Calculated properties

DFT-PBE gives cubic Te in #221 ((001) in-plane biaxial strain of -2%) an electronic density of states near the Fermi level (within about 0.2 eV) of 0.557 states/eV per atom, an avg. Fermi velocity vF of 15.45 10⁵ m/s, an E(ε) − E(0) of 10.45 meV per atom and a mean in-plane stress σ∥ (positive = tensile) of -2.515 GPa.